When lead magnesium tin selenide (PbMgSnSe$_{3}$) (Imm2, orthorhombic) is calculated with PBEsol, the elastic Debye temperature θ$_{D}$ is 231.9 K. We ran PBEsol on HgGa4P4Se (R3m) and found that its elastic Debye temperature θ$_{D}$ is 330.1 K. When CuNi5B6 (Cm) is calculated with PBEsol, the elastic Debye temperature θ$_{D}$ is 560.6 K. When radium strontium selenide (RaSr$_{2}$Se$_{3}$) (P$\bar{3}$m1, trigonal) is calculated with vdW-DF2, the elastic Debye temperature θ$_{D}$ is 217.3 K. When Ag$_{2}$ZnSiSe$_{4}$ (I$\bar{4}$, tetragonal) is calculated with PBEsol, the elastic Debye temperature θ$_{D}$ is 208.3 K. When intermetallic PtCdAg$_{2}$ (P$\bar{6}$m2, hexagonal) is calculated with PBEsol, the elastic Debye temperature θ$_{D}$ is 232.4 K. When magnesium copper gallium selenide (MgCuGaSe$_{3}$) (Cm, monoclinic) is calculated with PBEsol, the elastic Debye temperature θ$_{D}$ is 250.9 K. When scandium tantalum oxide (ScTaO$_{4}$) (I$\bar{4}$m2, tetragonal) is calculated with LDA, the elastic Debye temperature θ$_{D}$ is 430.5 K. When W3Ni2 (C2/m) is calculated with HISS, the elastic Debye temperature θ$_{D}$ is 382.6 K. We ran PBEsol on Ag$_{2}$GaBS$_{4}$ (I$\bar{4}$, tetragonal) and found that its elastic Debye temperature θ$_{D}$ is 273.5 K. We ran PET-OMAD-S (machine-learned potential) on CsSiH$_{2}$ (C2, monoclinic) and found that its elastic Debye temperature θ$_{D}$ is 132.4 K. We ran r²SCAN on AgTlSe (Pnma) and found that its elastic Debye temperature θ$_{D}$ is 140.9 K.